Calculated properties

With r2SCAN, of the electrons alone, at long wavelengths, we obtain for NaAsS2 (space group P2_1/c, No. 14) a birefringence of 0.425 and a refractive index of 2.373.

Calculations on KLiTe (space group P4/nmm, No. 129) with r2SCAN, of the electrons alone, at long wavelengths yield a birefringence of 0.064 and a refractive index of 2.031.